First-principles data

We ran LAK on r2SCAN geometries on an O atom (bonded to 3 In and 1 Ga; 2.77 Å from the defect) at an O vacancy holding one H (charge -1; as H on metal; the missing O was bonded to 4 In; nearest metals In at 2.0 Å, In at 2.5 Å, In at 2.5 Å, Ga at 2.7 Å and In at 3.2 Å) in amorphous InGaZnO_x (In/Ga/Zn molar ratio 10/1/1) (remark: such values missed their lab check; a learned potential made the glass; it may ionize in a larger cell; metals trap two of the electrons, and in HSE06 such forms are almost never as stable as charge +1; includes a lasting rearrangement of the glass) and found that its ¹⁷O C_Q is 4.47 MHz.

We ran LAK on r2SCAN geometries on an O atom (bonded to 4 Zn; 3.53 Å from the defect) at an O vacancy holding one H (charge -1; as H on metal; the missing O was bonded to 1 Ga and 2 Zn; nearest metals Ga at 1.6 Å, Zn at 1.7 Å, Zn at 2.3 Å, Zn at 3.1 Å and Zn at 3.2 Å) in amorphous InGaZnO_x (In/Ga/Zn molar ratio 1/1/4) (remark: such values missed their lab check; a learned potential made the glass; metals trap two of the electrons, and in HSE06 such forms are almost never as stable as charge +1) and found that its ¹⁷O C_Q is 0.63 MHz.

When an O atom (bonded to 3 In and 1 Zn; 3.14 Å from the defect) at two interstitial H from a split H2 (charge 0; as one H on metal and a hydroxyl; the metals nearest to either H are Zn at 1.6 Å, Zn at 2.4 Å, In at 2.5 Å, Zn at 2.6 Å and In at 2.7 Å) in amorphous In-Zn mixed oxide with a molar In-to-Zn ratio of 2:1 is calculated with LAK on r2SCAN geometries (remark: such values missed their lab check; a learned potential made the glass), the ¹⁷O C_Q is 0.85 MHz.

When an O atom (bonded to 1 In, 1 Ga and 2 Zn at 1.87 to 2.38 Å) in amorphous In-Ga-Zn oxide (In:Ga:Zn = 1:3:2) (defect-free, quenched sample 6) is calculated with LAK on r2SCAN geometries (remark: such values missed their lab check; a learned potential made the glass), the ¹⁷O C_Q is 4.15 MHz.

When an O atom (bonded to 2 In and 2 Zn; 2.98 Å from the defect) at an O vacancy (charge +2; the missing O was bonded to 2 In and 2 Zn; nearest metals Zn at 2.2 Å, In at 2.5 Å, Zn at 2.6 Å, In at 2.6 Å and Zn at 3.3 Å) in amorphous In-Zn mixed oxide with a molar In-to-Zn ratio of 1:2 is calculated with HSE06 on r2SCAN geometries (remark: such values missed their lab check; a learned potential made the glass), the ¹⁷O C_Q is 2.77 MHz.

We ran HSE06 on r2SCAN geometries on an O atom (of a hydroxyl; neighbours Ga at 1.96 Å (which has 5 O), Ga at 2.28 Å (5 O), In at 2.28 Å (6 O); H at 0.990 Å; 0.99 Å from the defect) at interstitial H (charge +1; as a hydroxyl; nearest metals Ga at 2.4 Å, In at 2.6 Å, Ga at 2.7 Å, In at 2.7 Å and Ga at 2.8 Å) in amorphous In-Ga mixed oxide with a molar In-to-Ga ratio of 2:1 (remark: such values missed their lab check; a learned potential made the glass) and found that its ¹⁷O C_Q is -4.47 MHz and its asymmetry parameter η of the electric field gradient tensor is 0.61.

When an O atom (bonded to 2 In and 1 Ga; 3.02 Å from the defect) at an O vacancy holding two H (charge +2; as one H on metal and a hydroxyl; the missing O was bonded to 1 In, 2 Ga and 1 Zn; nearest metals Ga at 1.8 Å, Ga at 2.3 Å, In at 2.4 Å, Zn at 2.8 Å and Ga at 3.4 Å) in amorphous InGaZnO_x (In/Ga/Zn molar ratio 2/3/1) is calculated with HSE06 on r2SCAN geometries (remark: such values missed their lab check; a learned potential made the glass; the sign means little, as η is near 1), the ¹⁷O C_Q is 2.22 MHz.

When an O atom (bonded to 4 In at 2.14 to 2.21 Å) in amorphous In-Zn oxide (In:Zn = 5:1) (defect-free, quenched sample 5) is calculated with LAK on r2SCAN geometries (remark: such values missed their lab check; a learned potential made the glass), the ¹⁷O C_Q is 2.45 MHz.

We ran r²SCAN on an O atom (bonded to 2 Ga and 1 Zn; 3.91 Å from the defect) at interstitial H (charge +1; as a hydroxyl; nearest metals Ga at 2.4 Å, Ga at 2.4 Å, Ga at 2.7 Å, In at 3.1 Å and Ga at 3.1 Å) in amorphous InGaZnO_x (In/Ga/Zn molar ratio 1/4/1) (remark: such values missed their lab check; a learned potential made the glass) and found that its ¹⁷O C_Q is -4.85 MHz and its asymmetry parameter η of the electric field gradient tensor is 0.68.

We ran HSE06 on r2SCAN geometries on an O atom (bonded to 2 In and 2 Ga; 2.67 Å from the defect) at interstitial H (charge -1; as a hydroxyl; nearest metals In at 2.6 Å, In at 2.6 Å, Ga at 2.7 Å, Ga at 2.8 Å and Ga at 3.0 Å) in amorphous InGaZnO_x (In/Ga/Zn molar ratio 1/2/1) (remark: such values missed their lab check; a learned potential made the glass; metals trap two of the electrons, and in HSE06 such forms are almost never as stable as charge +1; includes a lasting rearrangement of the glass) and found that its ¹⁷O C_Q is -4.06 MHz.

We ran r²SCAN on an O atom (bonded to 1 In, 1 Ga and 2 Zn; 3.99 Å from the defect) at interstitial H (charge -1; as H on metal; nearest metals Zn at 1.6 Å, Ga at 1.8 Å, Zn at 2.9 Å, Ga at 3.0 Å and Ga at 3.3 Å) in amorphous In-Ga-Zn oxide (In:Ga:Zn = 1:1:2) (remark: such values missed their lab check; a learned potential made the glass; usually not the lowest form at this charge; includes a lasting rearrangement of the glass) and found that its ¹⁷O C_Q is 3.19 MHz and its asymmetry parameter η of the electric field gradient tensor is 0.32.

When an O atom (bonded to 3 Ga; 3.64 Å from the defect) at an O vacancy (charge 0; the missing O was bonded to 4 Ga; nearest metals Ga at 1.5 Å, Ga at 2.0 Å, Ga at 2.3 Å, Ga at 2.4 Å and Ga at 3.3 Å) in amorphous In-Ga oxide (In:Ga = 1:5) is calculated with r²SCAN (remark: such values missed their lab check; a learned potential made the glass), the ¹⁷O C_Q is 4.22 MHz and the asymmetry parameter η of the electric field gradient tensor is 0.58.